DFT results

HSE06 hybrid DFT predicts that Ba2MgSe2F2 (P-4m2) (cell parameters taken from Ba2CdSe2F2) has a calculated band gap Eg of 3.52 eV.